First-principles data

transition-state theory on ωB97M-V//r2SCAN+rVV10 predicts that Mo(CO)6 adsorbed on a full inhibitor layer of butyltrihydroxysilane (bound by Si(nBu)(OH)3 + NH2* → SiC4H11O3* + NH3; 3.4 per nm²), less one molecule per cell, on amorphous Si3N4 with 4.3 NH2 and 4.3 NH per nm² (1.16 nm² cell) (remark: not checked against measurements; one patch of a glass that a learned potential made; the reference layer relaxed to a lower form; the slab has a lower form; with estimated vibrations) has a Arrhenius activation energy of molecular desorption (250 °C) of 0.77 eV, a log10 of the rate constant of molecular desorption in s⁻¹ (150 °C) of 7.2, a log10 of the rate constant of molecular desorption in s⁻¹ (250 °C) of 9.0 and a log10 of the rate constant of molecular desorption in s⁻¹ (350 °C) of 10.2.